We ran DFT-r2SCAN on a Cu<sub>Pt</sub> center (next to 4 Ge, 3 Pd and 3 Pt) in palladium platinum nickel germanide PdPt<sub>2</sub>NiGe<sub>2</sub> (P3m1, no. 156) (1 of 12 replaced) and found that its density of states within about 0.4 eV of the Fermi energy is 0.334 states/eV per atom.
When an As<sub>Ta</sub> center in WC-type tantalum nitride (1 of 18 replaced) is calculated with optB88-vdW, the density of states within about 0.4 eV of the Fermi energy is 0.106 states/eV per atom.
When Nb substituting for Zr in Ti4Zr2C5 (C2/m) (1 in 6) is calculated with r2SCAN+D3(BJ), the density of states within about 0.4 eV of the Fermi energy is 0.448 states/eV per atom.
We ran DFT (LDA) on a V<sub>Al</sub>[0] center (next to 8 Al and 4 Cu) in Cu-Al compound CuAl<sub>7</sub> (P1, no. 1) (32-site supercell) and found that its density of states within about 0.4 eV of the Fermi energy is 0.353 states/eV per atom.
We ran r2SCAN+D3(BJ) on an As<sub>Se</sub> center (next to 2 Ta and 1 Zr) in zirconium tantalum selenide Zr<sub>2</sub>TaSe<sub>6</sub> (P-1, no. 2) (1 of 24 replaced) and found that its density of states within about 0.4 eV of the Fermi energy is 0.297 states/eV per atom.
When the calcium yttrium palladium boride CaYPd<sub>8</sub>B<sub>2</sub> (P-31m, no. 162) is calculated with DFT-r2SCAN, the density of states within about 0.4 eV of the Fermi energy is 0.281 states/eV per atom.
When a V<sub>Ge</sub>[0] center in rhodium zinc germanide Rh<sub>2</sub>ZnGe (Fm-3m, no. 225) (32-site supercell) is calculated with HSEsol, the density of states within about 0.4 eV of the Fermi energy is 0.162 states/eV per atom.
When body-centered cubic sodium is calculated with WC, the density of states within about 0.4 eV of the Fermi energy is 0.434 states/eV per atom, the modulus of rigidity (Hill average) is 3.72 GPa, the isotropic Young's modulus in the Voigt–Reuss–Hill (VRH) scheme is 9.79 GPa, the elastic tensor component C<sub>11</sub> is 10.32 GPa, the elastic tensor component C<sub>12</sub> is 8.23 GPa and the elastic tensor component C<sub>44</sub> is 8.04 GPa. When Na (Im-3m) is measured, the shear modulus is 2.53 GPa (bcc, 298 K), the Young's modulus is 6.79 GPa (bcc), the C11 is 7 GPa (bcc, single crystal, 298 K), the C12 is 6.22 GPa (bcc, single crystal) and the C44 is 4.2 GPa (bcc).
When a Cl<sub>N</sub> center in Ti<sub>4</sub>SnSiN<sub>2</sub> (P-6m2, no. 187) (1 of 8 replaced) is calculated with HISS, the density of states within about 0.4 eV of the Fermi energy is 0.473 states/eV per atom.
When TaRh2Ga (P4/mmm) is calculated with SOGGA, the density of states within about 0.4 eV of the Fermi energy is 0.478 states/eV per atom.
We ran DFT-r2SCAN on the Ni-Ag-Cu-Ir compound NiAg<sub>2</sub>Cu<sub>2</sub>Ir<sub>2</sub> (Cm, no. 8) and found that its density of states within about 0.4 eV of the Fermi energy is 1.066 states/eV per atom.
When a neutral V-on-Nb antisite in Nb2VN3 (R32) (24-atom cell) is calculated with DFT-PBEsol, the density of states within about 0.4 eV of the Fermi energy is 0.208 states/eV per atom.
We ran DFT-PBEsol on a Co<sub>Ni</sub> center in U-Ni-Sn compound U<sub>2</sub>Ni<sub>2</sub>Sn (P4/mbm, no. 127) (25% Co doping) and found that its density of states within about 0.4 eV of the Fermi energy is 1.903 states/eV per atom, its spin polarisation in the vicinity of the Fermi level is 21.62 %, its total spin moment m<sub>s</sub> of the cell is 2.337 μ_B and its highest spin magnetic moment among all atomic sites is 0.544 μ_B.
We ran r2SCAN+rVV10 on Ge<sub>2</sub>SbTeSe<sub>2</sub> (Pm, no. 6) and found that its density of states within about 0.4 eV of the Fermi energy is 0.205 states/eV per atom and its formation energy referenced to the P21/m phases of Ge<sub>2</sub>SbSe<sub>3</sub> and Ge<sub>2</sub>SbTe<sub>3</sub> is 15.00 meV per atom.
We ran DFT-r2SCAN on Al substituting for Pt in Ca3Pt6PdB2 (C2/m) (1 in 18) and found that its density of states within about 0.4 eV of the Fermi energy is 0.284 states/eV per atom.
We ran DFT-PBEsol on a neutral Ni vacancy in Ni3Ge (P63/mmc) (24-atom cell) and found that its density of states within about 0.4 eV of the Fermi energy is 0.842 states/eV per atom.
When Pt substituting for Ru in RuNi3Al4 (Cmmm) (1 in 4) is calculated with optPBE-vdW, the density of states within about 0.4 eV of the Fermi energy is 0.476 states/eV per atom.
When a Ce<sub>La</sub> center in La<sub>6</sub>Ga<sub>2</sub>NO (I4/mmm, no. 139) (1 of 18 replaced) is calculated with mTASK, the density of states within about 0.4 eV of the Fermi energy is 0.452 states/eV per atom, the spin polarisation in the vicinity of the Fermi level is 9.00 %, the total spin moment m<sub>s</sub> of the cell is 1.025 μ_B and the highest spin magnetic moment among all atomic sites is 0.976 μ_B.
We ran DFT-r2SCAN on Cd substituting for Bi in USbBi (P4/nmm) (1 in 8) (remark: doubtful: the cells may be in different spin or electronic states, so their differences needn't come from the stated change) and found that its density of states within about 0.4 eV of the Fermi energy is 0.749 states/eV per atom, its total spin moment m<sub>s</sub> of the cell is 0.034 μ_B and its highest spin magnetic moment among all atomic sites is 2.364 μ_B.
When the Ti-Zn-Bi compound Ti<sub>6</sub>ZnBi (Pm-3, no. 200) is calculated with optPBE-vdW, the density of states within about 0.4 eV of the Fermi energy is 1.439 states/eV per atom.
When a V<sub>In</sub>[0] center (site 7 of 8) in In<sub>8</sub>N<sub>5</sub>As<sub>3</sub> (P3m1, no. 156) (48-site supercell) is calculated with DFT-r2SCAN (remark: doubtful), the density of states within about 0.4 eV of the Fermi energy is 0.164 states/eV per atom.
We ran optPBE-vdW on a V<sub>Si</sub>[0] center (next to 1 Mo, 5 Si and 4 W) in WMoGeSi<sub>3</sub> (P4/mmm, no. 123) (48-site supercell) and found that its density of states within about 0.4 eV of the Fermi energy is 0.270 states/eV per atom.
We ran MS-B86bl on PuZn2 (Fd-3m) and found that its density of states within about 0.4 eV of the Fermi energy is 1.789 states/eV per atom, its spin polarisation in the vicinity of the Fermi level is 67.31 % and its highest spin magnetic moment among all atomic sites is 5.283 μ_B.
When a N<sub>i</sub>[0] center in La-Ag-Cu compound La<sub>2</sub>Ag<sub>3</sub>Cu<sub>2</sub> (C2/m, no. 12) (28-site supercell) is calculated with N12, the density of states within about 0.4 eV of the Fermi energy is 0.616 states/eV per atom.
When a P<sub>Te</sub> center in scandium copper telluride Sc<sub>4</sub>CuTe (P2<sub>1</sub>/m, no. 11) (25% P doping) is calculated with DFT (LDA), the density of states within about 0.4 eV of the Fermi energy is 1.186 states/eV per atom.
We ran DFT-HSE06 on Zr substituting for Sc in ScNbAs (P4/nmm) (1 in 8) and found that its density of states within about 0.4 eV of the Fermi energy is 0.372 states/eV per atom.
When ditungsten boride (W<sub>2</sub>B) (I4/mcm, no. 140) is calculated with r2SCAN+SOC, the density of states within about 0.4 eV of the Fermi energy is 0.488 states/eV per atom.
When paramontroseite vanadium dioxide is calculated with vdW-DF-cx, the density of states within about 0.4 eV of the Fermi energy is 0.513 states/eV per atom, the spin polarisation in the vicinity of the Fermi level is 90.43 % and the highest spin magnetic moment among all atomic sites is 1.006 μ_B.
When a N<sub>i</sub>[0] center in Ca-Pt-Zn compound Ca<sub>2</sub>Pt<sub>3</sub>Zn (R-3m, no. 166) (24-site supercell) is calculated with vdW-DF-cx, the density of states within about 0.4 eV of the Fermi energy is 0.355 states/eV per atom.
We ran DFT-PBEsol on Ir substituting for Pt in YbPt3 (Pm-3m) (1 in 24) (remark: doubtful: the cells may be in different spin or electronic states, so their differences needn't come from the stated change) and found that its density of states within about 0.4 eV of the Fermi energy is 2.936 states/eV per atom, its spin polarisation in the vicinity of the Fermi level is -49.37 % and its total spin moment m<sub>s</sub> of the cell is 5.171 μ_B.
When AuAg5In2 (Pbam) is calculated with HISS, the density of states within about 0.4 eV of the Fermi energy is 0.237 states/eV per atom.
We ran BEEF-vdW on a Mg<sub>Zr</sub>[0] center (next to 1 Mg, 12 Ni and 3 Zr) in Mg-Zr-Ni compound MgZr<sub>3</sub>Ni<sub>8</sub> (Cm, no. 8) (36-site supercell) and found that its density of states within about 0.4 eV of the Fermi energy is 0.828 states/eV per atom.